First-principles data

C4Ge2Pb3Sn3 (space group Pmm2, No. 25), uniaxial strain ε = -3% along [100]; r2SCAN meta-GGA; longest distance from Ge to its first shell of neighbours: 2.695 Å; mean transverse strain: 0.744 %
GeLaNi2 (space group Cmcm, No. 63); r2SCAN meta-GGA; longest distance from Ge to its first shell of neighbours: 2.463 Å
CoGe2Ni7Si2 (space group Pm, No. 6), -1% (010) biaxial strain; r2SCAN meta-GGA; longest distance from Ge to its first shell of neighbours: 2.726 Å; strain normal to the (010) plane: 0.965 %
Ge2NiY (space group Cmcm, No. 63), +2% (010) biaxial strain; r2SCAN meta-GGA; longest distance from Ge to its first shell of neighbours: 2.498 Å; strain normal to the (010) plane: -2.180 %
Sn3Ge3Cl16 (space group P1), +1.5% uniaxial strain along [100]; r²SCAN+rVV10; longest distance from Ge to its first shell of neighbours: 2.494 Å; mean transverse strain: -0.341 %
BrClGe (space group C2/m, No. 12), pressure: 2 GPa; r²SCAN+rVV10; longest distance from Ge to its first shell of neighbours: 3.169 Å; change in volume: -10.06 %
GeSi3W2 (space group Amm2, No. 38), uniaxial strain ε = +2.4% along [100]; r2SCAN meta-GGA; longest distance from Ge to its first shell of neighbours: 2.708 Å; mean transverse strain: -0.300 %
AuInGeSe2S2 (space group C2), +0.8% uniaxial strain along [100]; HSE06 hybrid DFT; longest distance from Ge to its first shell of neighbours: 2.370 Å; mean transverse strain: -0.163 %